DFT results

rev-vdW-DF2//r2SCAN+rVV10 run on hydroxylated wz-ZnO(10-10) surface bearing 3.0 terminal and 3.0 bridging OH plus 3.0 H2O per nm², reaction O-H* + BCl3 → O-BCl2* + HCl (first ligand exchange), 1.34 nm² surface cell (remark: r2SCAN+rVV10 missed its lab check on barriers; other bonds change too; the path ends above the lowest product, and the step's own rise may be far lower; the products lie above the transition state; the saddle covers only part of the step) finished: overall energy barrier including desorption (largest rise from any state to a later one) = 0.96 eV
r2SCAN+rVV10 on rescaled rev-vdW-DF2 geometries run on outward migration of atomic fluorine at the silicon-terminated (011) surface of PtSi, b<a<c, 1.3 F/nm², from the preferred site 2.37–4.73 Å below the surface up to the preferred site no deeper than 2.37 Å (remark: not checked against measurements) finished: overall activation energy (no ZPE) = 1.29 eV
r2SCAN+rVV10 on rescaled rev-vdW-DF2 geometries run on outward F diffusion at Mo(100), least strongly bound atom of the F adlayer (10.1 nm⁻², 8 per cell), from its lowest-energy site within 2.15 Å below the surface to its lowest-energy adsorption site, other adatoms remaining on the surface (remark: not checked against measurements; a lower route may have been missed; the saddle leads to a state with another adatom moved) finished: overall activation energy (no ZPE) = 0.01 eV
HSE06-D3(BJ)//r2SCAN+rVV10 run on pristine GaAs(110), etch step *AsH2 + *AsH → *As + AsH3(g) (AsH3 forming from AsH2 and a neighbouring AsH; once the site has reacted with 3 HCl), 1.35 nm² surface cell (remark: not checked against measurements; a better way to the gas may need less; the initial surface may have a lower form) finished: overall energy barrier (largest increase from any state to a subsequent one, including desorption) = 2.23 eV
RPBE on rescaled rev-vdW-DF2 geometries run on inward diffusion of Cl at the Ti(0001) surface, 1.9 Cl atoms/nm², from its most stable site on the surface to that up to 2.15 Å deep (remark: not checked against measurements; magnetic, but relaxed without spin) finished: overall activation energy (no ZPE) = 3.53 eV
rev-vdW-DF2//r2SCAN+rVV10 run on (101) face of α-cristobalite SiO2 carrying 4.9 NH2 per nm², etch step (*O)3Si(OH) + H2O(g) + H2O(g) → (*O)2Si(OH)2 + *OH + H2O(g) (H2O breaking the Si-O back bond, with a second H2O as the proton's relay), 1.63 nm² surface cell (remark: r2SCAN+rVV10 missed its lab check on barriers; a better way to the gas may need less; a lower path may exist; the surface is metastable, as it has a lower form) finished: overall energy barrier (largest increase from any state to a subsequent one, including desorption) = 1.68 eV
ωB97M-V//r2SCAN+rVV10 run on hydroxylated m-HfO2(-111) with 2.3 terminal and 2.3 bridging OH groups per nm², reaction O-H* + O-HfBr3* → (O)2HfBr2* + HBr (later ligand exchange; following O-H* + HfBr4 → O-HfBr3* + HBr; the grafted Hf is bonded to two O and one OH of the surface), 1.31 nm² surface cell (remark: r2SCAN+rVV10 missed its lab check on barriers; a lower path may exist; other bonds change too; the path ends above the lowest product, and the step's own rise may be far lower; the saddle may be that of another motion) finished: overall energy barrier including desorption (largest rise from any state to a later one) = 2.68 eV
RPBE on rescaled rev-vdW-DF2 geometries run on inward diffusion of S at the W(100) surface, 1.2 S atoms/nm², from its most stable site on the surface to that 2.15 to 4.3 Å deep (remark: not checked against measurements; the saddle leads to a state with a displaced host atom) finished: overall activation energy (no ZPE) = 6.49 eV
HSE06-D3(BJ)//r2SCAN+rVV10 run on fluorinated β-Ga2O3(010) with 11.6 F/nm², ligand transfer F* + BCl3 → Cl* + BFCl2, which hands Cl to a top Ga atom (originally bonded to 3 F and 2 O), 1.37 nm² surface cell (remark: r2SCAN+rVV10 missed its lab check on barriers; a higher saddle may lie on the way; a more strongly bound state lies off this path; no saddle was found; the ligand ends on another atom; the surface is metastable, as it has a lower form) finished: overall barrier including desorption (largest rise from any state to a later one) = 0.50 eV
ωB97M-V//r2SCAN+rVV10 run on InF3(01-12), ligand transfer F* + Al(C2H5)3 → C2H5* + AlF(C2H5)2, which hands C2H5 to a top In atom (originally bonded to 6 F), 1.17 nm² surface cell (remark: r2SCAN+rVV10 missed its lab check on barriers; a lower path may exist; a more strongly bound state lies off this path; the saddle may be that of another motion) finished: overall barrier including desorption (largest rise from any state to a later one) = 1.67 eV
BEEF-vdW on rescaled rev-vdW-DF2 geometries run on inward diffusion of B at the Rh(110) surface, 1.6 B atoms/nm², from its most stable site up to 2.15 Å deep to that 2.15 to 4.3 Å deep (remark: not checked against measurements; a host atom moved far off its site) finished: overall activation energy (no ZPE) = 1.93 eV
r2SCAN+rVV10 on rescaled rev-vdW-DF2 geometries run on outward H diffusion at Ru(10-10), least strongly bound atom of the H adlayer (14.4 nm⁻², 10 per cell), from its lowest-energy site within 2.15 Å below the surface to its lowest-energy adsorption site, other adatoms remaining on the surface (remark: not checked against measurements; the saddle leads to a state with another adatom moved) finished: overall activation energy (no ZPE) = 0.37 eV
RPBE on rescaled rev-vdW-DF2 geometries run on outward migration of atomic nitrogen at the scandium-terminated (010) surface of ScSi, lattice axes ordered c < a < b, the least strongly bound of 5.2 N/nm² adsorbed atoms (3 per cell), the others staying on the surface, from its preferred site 2.15 to 4.3 Å below the surface up to its preferred site in the top 2.15 Å (remark: not checked against measurements) finished: overall activation energy (no ZPE) = 1.17 eV
RPBE//r2SCAN+rVV10 run on diamond(111), with one H on each top C atom, etch step (*C)3CH + F(g) → (*C)3C• + HF(g) (F• taking H), 0.88 nm² cell (remark: r2SCAN+rVV10 missed its lab check on barriers; no saddle was found; semilocal DFT tends to lower or remove radicals' barriers) finished: overall barrier including desorption (largest rise from any state to a later one) = 0.24 eV
RPBE//r2SCAN+rVV10 run on (100) surface of β-ZrF4, ligand transfer F* + SiCl4 → Cl* + SiFCl3, which hands Cl to a top Zr atom (originally bonded to 6 F; already with 2 Cl in place of as many F), 1.54 nm² surface cell (remark: r2SCAN+rVV10 missed its lab check on barriers; includes a rearrangement after desorption) finished: overall barrier including desorption (largest rise from any state to a later one) = 2.46 eV
rev-vdW-DF2 run on F ingress at the Si-terminated (021) face of ZrSi2, axes c < a < b, the most weakly bound atom of an adsorbed layer of 9.8 F atoms/nm² (6 per cell), with the others left on the surface, from its most stable site up to 2.58 Å deep to that 2.58 to 5.16 Å deep (remark: not checked against measurements; metastable, as a structure with a displaced host atom lies lower; the saddle leads to a state with another adatom moved) finished: overall activation energy (no ZPE) = 0.69 eV, ZPE-corrected barrier minus uncorrected barrier = -0.02 eV, pre-exp. factor (300 °C) = 6.7e+12 s⁻¹